- HZO (Pc), S dopant on an O site, polar orthorhombic phase, Hf and Zr in alternate (001) planes, charge +3, spin 1/2, on the O site with 2 Hf and 1 Zr at a mean 2.11 Å, about C1 symmetry, nucleus: O with 1 S at 1.64 Å, 2 Hf at 2.22 to 2.31 Å and 1 Zr at 2.53 Å, 1.64 Å from the atom with the most spin: PBEsol on HSE06 geometries (remark: this charge is never the stable one) isotropic ¹⁷O hyperfine coupling a -6.22 MHz, axial ¹⁷O hyperfine coupling b (A∥ = a + 2b) -9.54 MHz, quadrupole coupling eQVzz/h of ¹⁷O -8.91 MHz, net spin on the atom (in its Voronoi cell) 0.055 electrons
- α-cristobalite SiO2(101) at 4.9 NH2/nm², etch step (*O)2SiF2 + HCl(g) → (*O)SiClF2 + *OH (HCl breaking the Si-O back bond; once the site has reacted with 1 HF), in-plane cell area of 1.63 nm²: HSE06-D3(BJ)//r2SCAN+rVV10 with a CCSD(T) cluster correction (remark: r2SCAN+rVV10 missed its lab check on barriers; the surface is metastable, as it has a lower form) transition-state energy (relative to the separated reactants) 1.20 eV, reverse barrier (from an intermediate) 0.73 eV
- germanium, substitutional Cr impurity, at the measured lattice, charge 0, spin 1, about Td symmetry, nucleus: Ge with 4 Ge at 2.44 to 2.45 Å, 4.01 Å from the atom with the most spin, mean of 12 alike: r2SCAN on HSE06 geometries (remark: may be spin-contaminated; the isotropic part lacks core polarization) isotropic ⁷³Ge hyperfine coupling a -2.65 MHz, axial ⁷³Ge hyperfine coupling b (A∥ = a + 2b) 0.30 MHz
- the aqueous reaction NH2OH + GeH(GeH3)3 → GeH(GeH3)2(ONH2) + GeH4, undissociated molecules at 1 mol/L in pure water, no explicit solvent: PBE0-D3(BJ)/SMD//B3LYP-D4 (remark: checked against only a few measurements) Gibbs energy of reaction at 25 °C 31.3 kJ/mol